First-principles data

CaBiF5 [P21/c]
functional: r²SCAN + spin-orbit coupling
valence spin splitting: 0.00 meV
valence spin splitting coefficient α: 0.00 eV Å
conduction spin splitting: 0.00 meV
conduction spin splitting coefficient α: 0.00 eV Å